At the PBEsol level, the band of the O-H stretch of OH bonded to Si (one mode per cell) at the reacting site after the step Ru(chd)(CO)3 → Ru(chd)(CO)2* + CO (chd = 1,3-cyclohexadiene) on hydroxylated α-cristobalite SiO$_{2}$(101) (single silanols, 4.9 OH/nm²) (simulation cell of 1.6 nm²) (remark: such values missed their lab check in r2SCAN+rVV10; the product may have lower forms) shows a harmonic frequency of 3709 cm⁻¹.